Calculated properties

transition-state theory on r2SCAN+rVV10 gives the reaction O-H* + HfCp(NMe2)3 → O-Hf(C5H5)(NMe2)2* + HNMe2 (HfCp(NMe2)3 = (cyclopentadienyl)tris(dimethylamido)hafnium) at a full inhibitor layer of 1-octanethiol (bound by OctSH + OH* → C8H17S* + H2O; 4.2 per nm²), less one molecule per cell, on amorphous HfO2 with 6.7 OH/nm² (lateral cell area 1.19 nm², under 10 Pa of gas) (remark: not checked against measurements; a surface atom is drawn up, over an unknown barrier; from a constrained structure, not a true saddle; one patch of a glass that a learned potential made; the top may be a constrained point on the way into the layer; with estimated vibrations) a log10 of the frequency factor for reaction of the adsorbed molecule in s⁻¹ at 250 °C of 8.1 and a common logarithm of the forward reaction rate coefficient (per second, from the adsorbed state) at 250 °C of -13.3. transition-state theory on rev-vdW-DF2//r2SCAN+rVV10 gives tetrakis(dimethylamido)hafnium adsorbed on a full inhibitor layer of 1-hexene (bound by BuCHCH2 → C6H11* + ½ H2; 3.4 per nm²), less one molecule per cell, on clean (110) surface of tungsten (lateral cell area 1.48 nm², under 10 Pa of gas) (remark: not checked against measurements; with estimated vibrations) a log10(equilibrium coverage) of the molecularly adsorbed species at 250 °C, as a fraction of sites and with reactions neglected of -8.5. transition-state theory on r2SCAN+rVV10 gives the reaction C4H9S* → C4H8 + S* + H* at a full inhibitor layer of butanethiol (bound by BuSH + OH* → C4H9S* + H2O; 3.8 per nm²) on disordered RuO2 layer on Ru(0001), with 3.8 OH per nm² (a model of ruthenium's native oxide) (1.57 nm² cell) (remark: this method missed its lab check on layers' densities and losses; one patch of a glass that a learned potential made) an Arrhenius activation energy of the gaseous product's desorption step, 250 °C of 0.55 eV, a log10(ν_des / s⁻¹) of the gaseous product at 250 °C of 16.8 and a base-10 logarithm of the product desorption rate constant in s⁻¹ at 250 °C of 11.4. r2SCAN+rVV10 gives the reaction [C4H9S]* + HfCl4 → Cl* + [C4H9S]HfCl3 at a full inhibitor layer of butanethiol (bound by BuSH → C4H9S* + ½ H2; 5.7 per nm²) on (2×2)-O/Ru(0001) with 1/4 ML of O at hcp sites (1.76 nm² supercell) (remark: not checked against measurements) an energy of the separated products relative to the separated reactants of 1.66 eV. rev-vdW-DF2//r2SCAN+rVV10 predicts that the reaction Co(CO)3(NO) → Co(CO)3* + NO* on bare TiN(100) (1.16 nm² cell) (remark: r2SCAN+rVV10 missed its lab check on barriers; its electronic state is in doubt; the adsorbed molecule has a nearly broken bond; the saddle may be that of another motion) has an activation barrier relative to the adsorbed state of 1.18 eV. transition-state theory on HSE06-D3(BJ)//r2SCAN+rVV10 gives the reaction Ru(PhEt)(Et-chd) → Ru(PhEt)* + Et-chd (Ru(PhEt)(Et-chd) = (1-ethyl-1,4-cyclohexadiene)(ethylbenzene)ruthenium) on a-WO3 surface (4.1 OH nm⁻²) representing the native oxide of tungsten (lateral cell area 1.46 nm², under 10 Pa of gas) (remark: r2SCAN+rVV10 missed its lab check on sticking probabilities; a lower path may exist; an electron probably moves on adsorption; an upper limit; crowded by its periodic images; from a constrained structure, not a true saddle; its electronic state is in doubt; one patch of a glass that a learned potential made; the adsorbed molecule is an ion; with estimated vibrations) a log10(net TOF / s⁻¹) at 150 °C, without competing reactions of -3.6, a log10(net TOF / s⁻¹) at 250 °C, without competing reactions of -3.2, a log10(net TOF / s⁻¹) at 350 °C, without competing reactions of -3.0 and a log10(net TOF / s⁻¹) at 450 °C, without competing reactions of -2.7. r2SCAN+rVV10 predicts that the reaction MoCl5 → MoCl4* + Cl* at a full inhibitor layer of aniline (bound by aniline → C6H6N* + H*; 3.6 per nm²) on bare CoSi2(111), ending in a Si-Co-Si trilayer (1.10 nm² cell) (remark: an unconfirmed saddle) has a length of the reacting Mo–Cl bond in the transition-state structure of 2.66 angstrom, a length of the reacting Mo–Si bond in the transition-state structure of 2.96 angstrom and a length of the reacting Cl–Si bond in the transition-state structure of 2.60 angstrom. rev-vdW-DF2//r2SCAN+rVV10 gives tricarbonyl(trimethylenemethane)ruthenium adsorbed on a full inhibitor layer of butanal (bound by butanal → C4H7O* + ½ H2; 5.4 per nm²), less one molecule per cell, on clean (111) surface of platinum (1.67 nm² supercell) (remark: not checked against measurements; the reference layer relaxed to a lower form) a molecular ΔE_ads (negative for binding) of -0.38 eV. transition-state theory on optB88-vdW//r2SCAN+rVV10 predicts that the reaction MoO2Cl2 → MoOCl2* + O* at a full inhibitor layer of aniline (bound by aniline → C6H6N* + ½ H2; 3.9 per nm²) on (110)-oriented Mo with a (2×1) superstructure of O in threefold hollows (one O per two surface Mo atoms) (lateral cell area 1.82 nm², under 10 Pa of gas) (remark: not checked against measurements; from a constrained structure, not a true saddle; the top may be a constrained point on the way into the layer; with estimated vibrations) has an Arrhenius activation energy Ea with the adsorbed state as initial state, T = 400 °C of 1.15 eV, a common logarithm of the forward reaction rate coefficient (per second, from the adsorbed state) at 400 °C of 2.4, a log10(k_−1/s⁻¹) for the reverse step at 400 °C of 7.5 and a lg(rf / s⁻¹) per site, reverse reaction excluded, T = 400 °C of -6.3. r2SCAN+rVV10 predicts that the reaction O-H* + Cu(hfac)2 → O-Cu(hfac)* + Hhfac (Cu(hfac)2 = bis(hexafluoroacetylacetonato)copper) on amorphous SiO2 with 4.1 OH per nm² (2.90 nm² cell) (remark: one patch of a glass that a learned potential made; the slab has a lower form) has a product-state length of the newly formed Cu–O bond of 1.90 angstrom. r2SCAN+rVV10 gives H2 adsorbed on amorphous MoO3 with 4.1 OH per nm² (a model of molybdenum's native oxide), carrying the product of Ru(cymene)(chd) → Ru(cymene)* + chd (1.46 nm² cell) (remark: not checked against measurements; includes a rearrangement of the surface; one patch of a glass that a learned potential made; the precursor's own reaction is doubtful) a molecular ΔE_ads (negative for binding) of -0.20 eV. transition-state theory on rev-vdW-DF2//r2SCAN+rVV10 gives H2 adsorbed on Cu2O(100) with 5.6 μ-OH per square nanometre (modelling native copper oxide) carrying the O-MoOCl3* from O-H* + MoOCl4 → O-MoOCl3* + HCl (1.43 nm² supercell) (remark: not checked against measurements; the precursor's own reaction is doubtful) an Arrhenius desorption activation energy of the intact molecule at 250 °C of 0.01 eV, a log10 k_des (k_des in s⁻¹) for desorption of the intact molecule at 150 °C of 12.3, a log10 k_des (k_des in s⁻¹) for desorption of the intact molecule at 250 °C of 12.3, a log10 k_des (k_des in s⁻¹) for desorption of the intact molecule at 350 °C of 12.3 and a log10 k_des (k_des in s⁻¹) for desorption of the intact molecule at 450 °C of 12.3.